First-principles data

At the r²SCAN level, tetragonal ordered ZnSn0.5Si0.5P2 in I-4 (remark: no self-trapped carrier was found) shows a stabilisation energy of the self-trapped hole relative to the delocalised hole of 0.00 eV. According to r²SCAN, spinel Lu2MgSe4 has a density of 6.10 g cm⁻³, a formation energy ΔE_cp relative to the most competing phases of -9 meV/atom and a cohesion energy of 4.85 eV per atom. According to r²SCAN, Nb2SnC MAX phase in P63/mmc has a magnetic moment of 0.00 μB/atom. According to r²SCAN+U, tetragonal Sr16ZnCr7Sb8O48 in I4/m (remark: the magnetic order is undecided) has a largest local moment of 2.40 Bohr magnetons, a saturation magnetisation μ_0M_s of 0.24 T, a magnitude of the spin polarization at the Fermi level of 100 % and an energy of the lowest non-ferromagnetic order relative to the ferromagnetic state of 0.0 meV per magnetic atom. At the r²SCAN+rVV10 level, triclinic SbTe2F6 in P-1 shows a ΔH_f of -2.00 eV per atom. According to r²SCAN, orthorhombic Ti3SiO in Cmcm has a magnetic moment of 0.00 μB/atom. According to r²SCAN+rVV10, tetragonal Al2Te5 in I4/m has a density of 5.16 g cm⁻³, a formation energy ΔE_cp relative to the most competing phases of -9 meV/atom and a cohesion energy of 3.24 eV per atom. At the r²SCAN level, a neutral Se vacancy in AgAlSiSe4 in I-4 shows a total magnetic moment change ΔM upon vacancy formation of 0.00 Bohr magnetons. According to r²SCAN, hexagonal Sc5MgGa3 in P63/mcm has a calculated electronic band gap of 0.00 eV. At the r²SCAN level, the TlSe-type TlInSe2(110) surface (remark: may be polar) shows a surface energy per unit area of 0.58 J/m². At the r²SCAN+rVV10 level, the (012) surface of Pb4(CO3)Cl6·H2O in P21/m shows an IE (semilocal DFT) of 6.53 eV and a CBM depth below vacuum (semi-local functional) of 2.60 eV. At the r²SCAN+rVV10 level, LiCdAsO4 in Cmcm shows a magnetic moment of 0.00 μB/atom. At the r²SCAN level, Tb4PtGa12 in Im-3m shows a B_0 of 90 GPa. According to HSEsol, monoclinic LiLa2TaO6 in P21/c has a calculated E_g (direct) of 5.61 eV, a calculated band gap with SOC of 5.59 eV, a density of 7.41 g cm⁻³ and a formation energy ΔE_cp relative to the most competing phases of 2 meV/atom. According to HSE06, double perovskite La2MgTiO6 has an electronic part of the relative permittivity (ε_el) of 4.46, a lowest Γ-point optical vibrational wavenumber of 88 cm⁻¹ and a maximum zone-center phonon frequency with LO-TO splitting of 721 cm⁻¹. At the DD-r²SCANH with spin-orbit coupling level, orthorhombic Li4ZrO4 in Cmcm shows a calculated electronic band gap of 7.83 eV. According to HSE06+D3, trigonal BiSb2Te3 in P-3m1 has a density of 7.48 g cm⁻³ and a formation energy ΔE_cp relative to the most competing phases of 7 meV/atom. According to r²SCAN, the orthorhombic AcIr2Ga4(101) surface in Pnma has a surface energy per unit area of 1.13 J/m². At the r²SCAN+rVV10 level, ζ′-Au5Sn shows a ΔH_f of -0.02 eV per atom. Experimentally, it has a formation enthalpy of -34.8 kJ/mol (ζ′, hcp). At the r²SCAN level, the orthorhombic TaFeSi(210) surface in Pnma (slab: large) shows an OH adsorption energy (r2SCAN) of -1.183 eV. At the r²SCAN level, the orthorhombic ZnAs(101) surface shows a surface energy per unit area of 0.58 J/m². According to HSE06, Ruddlesden-Popper Ba2ZrO4 in I4/mmm has a calculated E_g (direct) of 4.79 eV. According to r²SCAN, orthorhombic UFeGa in Amm2 has a largest local moment of 2.17 Bohr magnetons, a saturation magnetisation μ_0M_s of 0.22 T and a magnitude of the spin polarization at the Fermi level of 48 %. According to r²SCAN, tetragonal Rb2ZnSnSe4 in I-4 has a shear modulus of 9 GPa and an elastic modulus (E) of 24 GPa. At the r²SCAN+rVV10 level, the rhombohedral Rb4BaI6(12-32) surface in R-3c shows a surface energy per unit area of 0.20 J/m². According to HSE06, wurtzite ZnS has a calculated electronic band gap of 3.35 eV. Measurements on ZnS (P63mc) find a band gap of 3.91 eV (2H, 2 K, gap at Gamma). According to r²SCAN, Ca16Al24Cr3O60(SO4) in I-4 has a calculated electronic band gap of 2.98 eV. According to r²SCAN+rVV10, the (010) surface of AlAs3O6 in Cc has a CBM depth below vacuum (semi-local functional) of 2.83 eV and an IE (semilocal DFT) of 7.02 eV. According to r²SCAN, monoclinic LiNd2RuO6 in P21/c has a shear modulus of 62 GPa and an elastic modulus (E) of 160 GPa. At the r²SCAN+rVV10 level, LiH5C3O4 in P21/c shows a shear modulus of 8 GPa and an elastic modulus (E) of 22 GPa. At the r²SCAN level, Ba3FeN3 in P63/m shows a largest local moment of 1.57 Bohr magnetons, a saturation magnetisation μ_0M_s of 0.00 T and an energy of the lowest non-ferromagnetic order relative to the ferromagnetic state of -53 meV per magnetic atom. At the r²SCAN level, Fe4Al3Si in P4/mmm shows a cell volume per atom of 11.9 Å3/atom.